With rev-vdW-DF2, we obtain for the CoSi2(110) slab with one Mg atom substituted at the Co site 1.9 Å below its Co/Si-terminated surface (Mg relaxes off the site) (remark: a host atom moved far off its site; metastable, as the impurity lies over 1 eV lower away from the site) a signed vertical distance of Mg above the clean slab's top atoms of -0.45 Å, a Mg displacement from the ideal lattice site of 1.48 Å, a nearest-neighbor Mg–Si distance of 2.69 Å, a nearest-neighbor Mg–Co distance of 3.23 Å, a QTAIM charge of Mg of 1.48 e and a maximum host-atom displacement Δr_max of 1.47 Å.